Calculations on Ac3CeK4O8 (space group R-3m, #166) with r²SCAN+U yield a nearest neighbours (Ce–O) of 2.46 Å, a nearest neighbours (Ac–O) of 2.52 Å and a nearest neighbours (K–O) of 2.89 Å.
With r2SCAN meta-GGA, we obtain for Ga5RhU (space group P4/mmm, #123) a nearest neighbours (Rh–Ga) of 2.53 Å, a nearest neighbours (Ga–Ga) of 2.69 Å and a nearest neighbours (U–Ga) of 3.00 Å.
Calculations on Al4CoY2Si2 (space group I4/mmm, #139) with r2SCAN meta-GGA yield a nearest neighbours (Co–Al) of 2.41 Å, a nearest neighbours (Al–Si) of 2.73 Å and a nearest neighbours (Y–Si) of 2.93 Å.
Calculations on titanium(III) phosphate (TiPO4) (space group C2/c, #15) with r²SCAN+U yield a nearest neighbours (P–O) of 1.51 Å and a nearest neighbours (Ti–O) of 1.94 Å.
Calculations on yttrium hydroxysulfate (Y(SO4)(OH)) (space group P21/c, #14) with r2SCAN meta-GGA yield a nearest neighbours (H–O) of 0.97 Å, a nearest neighbours (S–O) of 1.46 Å and a nearest neighbours (Y–O) of 2.25 Å.
With r2SCAN meta-GGA, we obtain for GaZn7Cu5 (space group Imm2, #44) a nearest neighbours (Cu–Zn) of 2.40 Å, a nearest neighbours (Cu–Ga) of 2.47 Å and a nearest neighbours (Zn–Zn) of 2.62 Å.
Calculations on CuMoZr2 (space group Fm-3m, #225) with r2SCAN meta-GGA yield a nearest neighbours (Zr–Cu) of 2.86 Å and a nearest neighbours (Zr–Mo) of 2.86 Å.
With r²SCAN+rVV10, we obtain for AlNi5Te2 (space group I4/mmm, #139) a nearest neighbours (Ni–Al) of 2.47 Å, a nearest neighbours (Ni–Ni) of 2.47 Å and a nearest neighbours (Ni–Te) of 2.48 Å.
With r2SCAN meta-GGA, we obtain for V5Si2P (space group I4/mcm, #140) a nearest neighbours (Si–Si) of 2.30 Å, a nearest neighbours (V–Si) of 2.38 Å and a nearest neighbours (V–P) of 2.51 Å.
With r²SCAN+rVV10, we obtain for LaPb2NaCl8 (space group P2/m, #10) a nearest neighbours (Na–Cl) of 2.78 Å, a nearest neighbours (La–Cl) of 2.79 Å and a nearest neighbours (Pb–Cl) of 2.80 Å.
With r2SCAN meta-GGA, we obtain for AuMo4V5 (space group P4/mmm, #123) a nearest neighbours (V–Mo) of 2.59 Å and a nearest neighbours (V–Au) of 2.77 Å.
Calculations on GaAgNb4C2 (space group P-6m2, #187) with r2SCAN meta-GGA yield a nearest neighbours (Nb–C) of 2.16 Å, a nearest neighbours (Nb–Ga) of 2.83 Å and a nearest neighbours (Nb–Ag) of 2.98 Å.